## indium phosphide (InP), Mg–P complex (Mg_In–P_In), charge +1, Cs symmetry, local vibrational mode: the 3rd highest of 12 found about its light atoms
r2SCAN results
remark: further local modes may be missing
harmonic wavenumber shift Δν̃ of the ²⁶Mg-labelled defect relative to the ²⁴Mg defect: -6.7 1/cm